Simulation summary

compound; case; functional; widest Cl–Sc–Cl angle [°]
gaseous ScCl3(CO)⁺; doublet, cation of: carbonyltrichloroscandium; ωB97X-D3(BJ); 127